DFT results

DFT-r2SCAN gives the (100) surface of MgVGe (P4/nmm) (5.7 Å film) (remark: doubtful: it includes the strain energy of another functional's geometry) a specific surface energy of 1.51 J/m².

DFT-HSE06 gives HgTl4S2(100) (P-1) (15.5 Å film) a specific surface energy of 0.14 J/m².

BEEF-vdW gives CsYbI3(001) (Pnma) (8.3 Å film) (remark: doubtful: it includes the strain energy of another functional's geometry) a specific surface energy of 0.22 J/m².

mBEEF predicts that Y2Al3Si2(001) (C2/m) (19.3 Å film) (remark: doubtful: it includes the strain energy of another functional's geometry) has a specific surface energy of 1.15 J/m².

DFT-r2SCAN predicts that Sc3CAs(100) (Cmcm) (3.5 Å film) has a specific surface energy of 1.37 J/m².

PET-OMAD-S (machine-learned potential) predicts that Sc2BiSe(11-20) (R3m) (7.8 Å film) has a specific surface energy of 0.93 J/m².

DFT-HSE06 predicts that ScPtCu(100) (I4mm) (6.7 Å film) (remark: doubtful: it includes the strain energy of another functional's geometry) has a specific surface energy of 1.70 J/m².

SOGGA gives Mg3WRh4(100) (I4/mmm) (10.9 Å film) (remark: doubtful: it includes the strain energy of another functional's geometry) a specific surface energy of 2.08 J/m².